Computed values

[r2SCAN meta-GGA] trigonal Ni5Cu4Ge2Sb (No. 156) (remark: doubtful: the cells may differ in a second way, such as a distortion that only some of them made, so their differences needn't come from the stated change): D_calc = 9.131 g/cm³, mean nearest-neighbour (NN) spacing = 2.433 Å, lattice parameter a = 4.028 Å, lattice parameter c = 10.54 Å, average distance from the Ge site to the atoms in its nearest-neighbour shell = 2.639 Å
[HSE06+D3(BJ)] triclinic C36H32O4 (No. 2), at 1 GPa: calculated Eg = 4.21 eV